Relaxed structures from a DFT study of the aqueous cleavage of the Si-H bond of Si(OH)-H on an edge of a ten-atom cage cut from silicon and capped with H, as on a (100) face (a cluster model of silicon) by F⁻ with NH4⁺; 3 further explicit waters, its parts already together

They can include metastable forms and fragments. Learned potentials proposed many of the starting structures.

The reactants' complex (1 F, 26 H, 1 N, 4 O and 10 Si atoms, singlet), relaxed in B3LYP-D4 in a continuum of water:
42
pbc="F F F"
O 1.795 0.539 -0.803
Si 0.546 -0.163 -1.64
H 1.021 -0.636 -2.976
Si -0.361 -2.02 -0.511
Si -1.282 -1.399 1.557
Si -2.913 0.258 1.237
Si -4.634 -0.632 -0.089
Si -3.767 -1.317 -2.16
Si -2.089 -2.924 -1.822
Si -2.851 0.552 -3.243
Si -1.119 1.461 -1.943
Si -1.967 2.11 0.147
F 3.745 -0.866 -0.113
N 1.78 1.248 1.958
O 5.496 0.937 0.526
O 2.856 -1.376 2.283
O 4.186 2.719 2.114
H 2.598 -0.044 -0.567
H 0.691 -3.057 -0.296
H -0.226 -0.896 2.476
H -1.908 -2.588 2.202
H -3.467 0.682 2.556
H -5.695 0.391 -0.303
H -5.254 -1.793 0.61
H -4.858 -1.897 -2.997
H -2.669 -4.116 -1.144
H -1.553 -3.368 -3.139
H -3.909 1.578 -3.455
H -2.324 0.159 -4.579
H -0.541 2.649 -2.64
H -0.874 2.68 0.983
H -3.001 3.168 -0.029
H 4.851 0.214 0.28
H 0.955 1.589 2.458
H 2.59 1.896 2.085
H 1.581 1.159 0.942
H 2.2 -2.087 2.229
H 6.224 0.488 0.981
H 3.207 -1.272 1.356
H 2.052 0.299 2.292
H 4.182 3.568 1.646
H 4.706 2.105 1.532

The products' complex (1 F, 26 H, 1 N, 4 O and 10 Si atoms, singlet), relaxed in B3LYP-D4 in a continuum of water:
42
pbc="F F F"
O -1.493 0.639 1.251
Si -1.445 0.309 -0.309
H -0.256 -3.472 3.336
Si -0.26 1.932 -1.554
Si -0.32 1.42 -3.843
Si 0.594 -0.711 -4.213
Si 2.82 -0.735 -3.467
Si 2.894 -0.236 -1.175
Si 1.976 1.899 -0.84
Si 1.66 -1.85 0
Si -0.57 -1.846 -0.732
Si -0.624 -2.33 -3.027
F -2.977 0.304 -0.934
N 0.563 0.953 2.964
O -2.384 2.753 2.608
O -2.36 -1.017 3.164
O -1.683 1.16 4.825
H -2.05 -0.459 2.396
H -0.832 3.292 -1.324
H 0.452 2.427 -4.625
H -1.726 1.452 -4.335
H 0.554 -1.025 -5.672
H 3.419 -2.077 -3.713
H 3.62 0.265 -4.228
H 4.311 -0.25 -0.706
H 2.057 2.261 0.603
H 2.78 2.9 -1.597
H 1.717 -1.552 1.459
H 2.28 -3.189 -0.208
H -1.341 -2.879 0.023
H -2.035 -2.347 -3.508
H -0.042 -3.675 -3.295
H 1.18 0.137 3.027
H -0.153 0.817 2.188
H 1.128 1.789 2.787
H 0.025 1.064 3.844
H -0.321 -3.354 2.586
H -3.333 2.869 2.453
H -1.75 -1.77 3.186
H -2.111 1.996 2.016
H -1.955 0.31 4.41
H -2.007 1.827 4.177

An intermediate (1 F, 26 H, 1 N, 4 O and 10 Si atoms, singlet), relaxed in B3LYP-D4 in a continuum of water:
42
pbc="F F F"
O 1.988 0.589 -1.853
Si 0.716 -0.343 -1.182
H 0.725 -1.322 -2.378
Si 0.957 -2.043 0.434
Si -0.163 -3.94 -0.38
Si -2.428 -3.438 -0.751
Si -3.389 -2.798 1.294
Si -2.284 -0.907 2.143
Si -0.03 -1.476 2.485
Si -2.539 0.847 0.601
Si -1.556 0.235 -1.437
Si -2.682 -1.654 -2.256
F 0.843 0.927 0.236
N 0.577 3.606 -0.215
O 3.126 4.408 -1.044
O 2.97 1.266 1.874
O 4.054 1.9 -0.622
H 2.271 0.231 -2.707
H 2.389 -2.411 0.664
H -0.091 -5.07 0.592
H 0.457 -4.419 -1.649
H -3.137 -4.646 -1.271
H -3.295 -3.92 2.271
H -4.836 -2.5 1.099
H -2.912 -0.53 3.446
H 0.678 -0.344 3.144
H 0.007 -2.622 3.441
H -1.927 2.094 1.141
H -4 1.116 0.45
H -1.735 1.352 -2.418
H -2.154 -2.042 -3.595
H -4.14 -1.386 -2.423
H 1.509 3.99 -0.514
H 0.666 2.582 -0.032
H 0.262 4.08 0.638
H -0.117 3.762 -0.954
H 3.581 5.028 -0.454
H 3.557 3.525 -0.884
H 2.14 1.117 1.368
H 2.77 2.003 2.469
H 3.334 1.412 -1.094
H 3.839 1.743 0.324
